Calculated properties

NaNbO3 perovskite, R3c phase, no external stress, a ≤ b ≤ c in pseudocubic notation / LDA (remark: the same calculation in r2SCAN+rVV10 missed its lab check; functionals give different space groups; the cell is polar, so this may be a frozen ferroelectric's response) / b-axis soft-mode contribution normalized to the b-axis ionic dielectric constant: 0.30 / relative contribution of the soft mode to the lattice dielectric constant along c: 0.30